{"formula": "4Hc-tantalum diselenide", "case": "+6.75% shear strain between [11-20] and [0001]", "xc": "BEEF-vdW", "calculated Eg [eV]": 0.00, "measured": "unstrained TaSe2 (2H, P63/mmc): band gap 0 eV (a metal, no gap)"}
{"formula": "TiRuBr6", "sg": "P-31m", "case": "-0.5% biaxial strain in the (0001) plane", "xc": "hybrid DFT (HSE06)", "calculated Eg [eV]": 1.44}
{"formula": "SrAl2", "sg": "P6/mmm", "xc": "DFT (LDA)", "electronic DOS in a window of about ±0.2 eV centered on the Fermi energy [states/eV per atom]": 0.536, "average electron speed at the Fermi level [10⁵ m/s]": 6.203}
{"formula": "Ti₆RuTeSe", "sg": "#174", "xc": "PET-OMat-S (machine-learned potential)", "B0 [GPa]": 125}
{"formula": "V₂MoSi₂", "sg": "#127", "xc": "DFT (r2SCAN)", "electronic DOS in a window of about ±0.2 eV centered on the Fermi energy [states/eV per atom]": 0.737}
{"formula": "ScIn₃S₆", "sg": "#148", "case": "-0.5% biaxial strain in the (10-10) plane", "xc": "DFT (r2SCAN)", "E(ε) − E(0) [meV/atom]": 0.453, "mean in-plane stress (negative in compression) [GPa]": -0.612}
{"formula": "CdSnZn₂Te₄", "sg": "#82", "case": "+1.5% biaxial strain in the (001) plane", "xc": "GLLB-SC", "calculated Eg [eV]": 0.60}
{"formula": "SrAgAs", "sg": "P-6m2", "xc": "DFT (PBEsol)", "elastic constant C13 [GPa]": 19.65, "elastic constant C33 [GPa]": 83.13, "elastic constant C44 [GPa]": 22.23, "Poisson's ratio (Voigt–Reuss–Hill average)": 0.269, "longitudinal wave speed cL in a polycrystal [km s⁻¹]": 3.996, "S-wave velocity of the polycrystalline material [km s⁻¹]": 2.245}